Simulation summary

compound, space group, system, functional, remark, result
polar orthorhombic (Pca21) Hf0.5Zr0.5O2 with In on 6.25% of the cation sites and Ta on 6.25% of the cation sites, -, "stress-free, one quasi-random Hf14Zr14In2Ta2O64 cell, uniform polarization reversal with oxygen crossing the cation planes, through Pbcm", GGA-PBEsol, not checked against measurements, ferroelectric switching barrier 146.8 meV per formula unit; energy difference between the reversed and initial states at fixed dopant positions 0.8 meV per formula unit; P_s = ΔP/2 along the c axis 67.4 μC cm⁻²
hydrogen interstitial (H_i) in the vicinity of the interface between HfO2/SiO2 and Si0.5Ge0.5(001) coherently strained to silicon, -, "0.3 Å into the Si0.5Ge0.5 from interface 1, the upper (001) face of Si0.5Ge0.5 against SiO2, bonded to 1 Ge + 1 Si at charge +1, bonded to 1 Si at charge -1", HISS, one site in one model; shallow levels aren't counted, "q(E_F = E_VBM), Si0.5Ge0.5 1 e; charge state with the lowest formation energy for E_F at the CBM of Si0.5Ge0.5 -1 e"
TiF4 on the mixed nitrogen/titanium-terminated TiN (100) surface, -, -, RPBE//rev-vdW-DF2, the same calculation in rev-vdW-DF2 missed its lab check on binding energies, "harmonic-oscillator adsorption free energy at 10 Pa, 200 °C -0.26 eV; harmonic-oscillator adsorption free energy at 10 Pa, 300 °C 0.02 eV; harmonic-oscillator adsorption free energy at 10 Pa, 400 °C 0.29 eV"
β-Si3N4, -, "(V_N–Si_N) defect complex, charge -3, spin 1/2, on the N site with 3 Si at a mean 1.74 Å and the N site with 3 Si at a mean 1.74 Å, about C1 symmetry, nucleus: Si with 4 N at 1.69 to 1.75 Å, 5.23 Å from the atom with the most spin", HSE, the isotropic part lacks core polarization, ²⁹Si HFC A_xx (principal value of smallest magnitude) -48.2 MHz; middle principal silicon-29 HFC value by magnitude -48.3 MHz; silicon-29 hyperfine interaction along the principal axis of strongest coupling -54.8 MHz
reaction Ru(EtCp)* + O* → Ru(cyclo[C(CH2CH3)CCHCHCH])* + OH* on Ru(10-15), -, -, harmonic transition-state theory on r2SCAN+rVV10//rev-vdW-DF2, "the same calculation in rev-vdW-DF2 missed its lab check on barriers; the barrier may be far too high, as the path may not begin at the reactant's lowest pose", "log10 of the forward rate constant in s⁻¹ at 200 °C, per site at unit coverages -3.2; log10 of the forward rate constant in s⁻¹ at 300 °C, per site at unit coverages -0.3; log10 of the forward rate constant in s⁻¹ at 400 °C, per site at unit coverages 1.7; log10 of the site-normalized backward rate constant in s⁻¹ at unit coverages, 300 °C 3.5"
amorphous HfO2 with 6.7 OH/nm², -, "reaction [C2H3O2]* + HfCp2Me2 → Me* + [C2H3O2]Hf(C5H5)2Me* (HfCp2Me2 = bis(cyclopentadienyl)dimethylhafnium) at a full inhibitor layer of acetic acid (bound by AcOH + OH* → C2H3O2* + H2O; 6.7 per nm²), cell footprint 1.19 nm²", optB88-vdW//r2SCAN+rVV10, not checked against measurements; one patch of a glass that a learned potential made, reaction energy from the separated reactants to the adsorbed products 0.72 eV
InGaZnO4 in the amorphous state, -, "O atom (bonded to 1 In, 1 Ga and 1 Zn; 3.13 Å from the defect) at an O vacancy (charge +2; the missing O was bonded to 2 In and 2 Ga; nearest metals Ga at 2.2 Å, In at 2.3 Å, Ga at 2.3 Å, In at 2.7 Å and Zn at 3.0 Å)", HSE06 on r2SCAN geometries, such values missed their lab check; a learned potential made the glass; includes a lasting rearrangement of the glass, ¹⁷O QCC (C_Q) 4.24 MHz
clean Cu(111), -, "phenylphosphonic acid adsorbed, cell footprint 0.88 nm²", transition-state theory on optB88-vdW//r2SCAN+rVV10, not checked against measurements, "Arrhenius activation energy E_a,des for desorption of the intact molecule, T = 250 °C 1.16 eV; log10 of the molecular desorption rate constant in s⁻¹ at 150 °C 4.1; log10 of the molecular desorption rate constant in s⁻¹ at 250 °C 6.8; log10 of the molecular desorption rate constant in s⁻¹ at 350 °C 8.6; log10 of the molecular desorption rate constant in s⁻¹ at 450 °C 9.8"
aq. reaction producing GaCl(OH)2(H2O) + SbH3 from HCl + Ga(OH)2(SbH2)(H2O), -, "1 M in pure H2O, no dissociation, no explicit solvent waters", LC-ωPBE-D3(BJ)/SMD//B3LYP-D4, checked against only a few measurements, Gibbs free energy of reaction at 25 °C -63.8 kJ mol⁻¹
zinc-blende SiGe, -, "(V_Si–V_Ge) defect complex, an ordered alloy, charge -2, spin 1, about Cs symmetry, nucleus: Si with 4 Ge at 2.40 to 2.44 Å, 4.33 Å from the atom with the most spin, mean of 4 alike", HSE, -, Voronoi spin population of the atom 0.061 electrons; l = 0 projected spin population in the atom's PAW sphere 0.004 electrons; spin-up minus spin-down p occupation in the atom's PAW sphere 0.018 electrons; N_d↑ − N_d↓ in the atom's PAW sphere 0.003 electrons
adsorbed HI on Sc–Si-terminated ScSi(010) (lattice constants ordered c < a < b), -, -, r2SCAN+rVV10//rev-vdW-DF2, the same calculation in rev-vdW-DF2 missed its lab check on binding energies, "harmonic-oscillator adsorption free energy at 10 Pa, 200 °C 0.37 eV; harmonic-oscillator adsorption free energy at 10 Pa, 300 °C 0.58 eV; harmonic-oscillator adsorption free energy at 10 Pa, 400 °C 0.80 eV"
dissociative ionization of gas-phase RuCl2Br2 by electron impact to give RuClBr2⁺ + Cl + 2e⁻, -, -, r2SCAN-D4//ωB97X-D3(BJ), not checked against measurements; a ground state's spin is unsure, thermodynamic threshold (T = 0 K) 11.59 eV
SiC, P6_3mc, "Ni interstitial at the C-core 30° basal Shockley partial dislocation, 4H polytype, Burgers vector 1/3⟨1-100⟩, line along ⟨11-20⟩, glide plane (0001), core structure: glide set, with its core atoms paired along the line, one defect per 12.3 Å of line", r²SCAN, -, "shortest interatomic distance to Ni at the core in charge state 0 1.85 angstrom; q_Löwdin(Ni) at the dislocation core, defect charge q = 0 0.80 e; distance from the dislocation core center to the most stable site, q = 0 1.3 angstrom; Voronoi excess volume, before segregation, of its most favourable core site at charge 0 3.8 %"
Al(CH2CHCH2)I* dissociation into AlI* and CH2CHCH2* on the Al/Ir-terminated IrAl(110) surface, -, -, optB88-vdW//rev-vdW-DF2, the same calculation in rev-vdW-DF2 missed its lab check, activation barrier relative to the adsorbed reactant 0.39 eV
Ta, Im-3m, "vacancy-mediated W diffusion, on the Ta sublattice, in a pair with one Ta vacancy", optB86b-vdW on r2SCAN geometries, the same calculation in r2SCAN missed its lab check on differences between solutes, activation energy of diffusion with equilibrium vacancies 4.57 eV; diffusion activation energy at constant vacancy concentration 1.38 eV
"antipolar orthorhombic (Pbca) ZrO2 with Ge on 12.5% of the cation sites, with the dopants clustered on neighbouring sites", -, "relaxed lattice, Zr28Ge4O64 simulation cell", r2SCAN+rVV10, not checked against measurements, ΔE vs. Pca2_1 60.5 meV per formula unit